formula  space group  case  functional  remark  result
Te2O3F2  P-1  P substituting for O (site 3 of 3), 1 in 12  PBEsol  -  total magnetization of the cell 1 μ_B; largest local spin magnetic moment μ_spin 0.885 μ_B
Na2LaYSe4  P2/m, monoclinic  neutral interstitial La, 32-atom cell  r2SCAN+D3(BJ)-ATM  doubtful: the moment doesn't fit the electron count, so bands are partly filled on this k-mesh  total magnetization of the cell 0.642 μ_B; largest local spin magnetic moment μ_spin 0.059 μ_B
Hg3ZrSe2Cl6  P21/c  neutral Hg vacancy (site 1 of 2), 24-atom cell  rVV10  -  total magnetization of the cell 2 μ_B; largest local spin magnetic moment μ_spin 0.544 μ_B
half-Heusler TaCoSn  -  P replacing Sn, 1 in 8  HSE06  doubtful  total magnetization of the cell 0.250 μ_B; largest local spin magnetic moment μ_spin 0.073 μ_B
BeP2  C2/c, monoclinic  Pb replacing P (site 1 of 5), 1 in 16  vdW-DF2  doubtful  total magnetization of the cell 0.107 μ_B; largest local spin magnetic moment μ_spin 0.021 μ_B
Sr2TaN3  C2/c, monoclinic  Se replacing N (site 1 of 4), 1 in 12  r2SCAN  -  total magnetization of the cell 1 μ_B; largest local spin magnetic moment μ_spin 0.122 μ_B
cubic CeO2  -  Na replacing Ce, 1 in 16  PBEsol  -  total magnetization of the cell 2.994 μ_B; largest local spin magnetic moment μ_spin 0.229 μ_B
Y5ScN6  C2/m, monoclinic  Si replacing N (site 2 of 2), 1 in 24  r2SCAN+D3(BJ)-ATM  -  total magnetization of the cell 1 μ_B; largest local spin magnetic moment μ_spin 0.336 μ_B
CsBe2I5  C2, monoclinic  neutral missing Cs atom, 32-atom cell  r2SCAN  -  total magnetization of the cell 1 μ_B; largest local spin magnetic moment μ_spin 0.082 μ_B
Zr2TiS3Se3  -  Ta replacing Zr (next to 3 S and 3 Se) in a sheet, 1 in 6  r2SCAN+rVV10  -  total magnetization of the cell 1 μ_B; largest local spin magnetic moment μ_spin 0.206 μ_B
CsGaSe2  C2  P substituting for Se (6-fold site), 1 in 16  r2SCAN  -  total magnetization of the cell 1 μ_B; largest local spin magnetic moment μ_spin 0.455 μ_B
CdSnO2  P1, triclinic  neutral missing Sn atom (site 1 of 3), 24-atom cell  PBEsol+D3  doubtful  total magnetization of the cell 0.368 μ_B; largest local spin magnetic moment μ_spin 0.077 μ_B
Nb4Co5Sb5  I-4  neutral Sb-on-Co antisite (7-fold site), 28-atom cell  rev-vdW-DF2  doubtful: the moment doesn't fit the electron count, so bands are partly filled on this k-mesh  total magnetization of the cell 0.738 μ_B; largest local spin magnetic moment μ_spin 0.173 μ_B
CrAsSe  Pca21, orthorhombic  neutral missing Se atom, 24-atom cell  PBEsol  -  total magnetization of the cell 24 μ_B; largest local spin magnetic moment μ_spin 3.042 μ_B
MnIr8  I4/mmm, tetragonal  neutral missing Ir atom (next to 11 Ir and 1 Mn), 27-atom cell  PBEsol  doubtful  total magnetization of the cell 4.624 μ_B
Rb2MgMnF6  P4/mmm  Ag substituting for Mg, 1 in 4  PBEsol  not the ground state  total magnetization of the cell 19 μ_B; largest local spin magnetic moment μ_spin 4.015 μ_B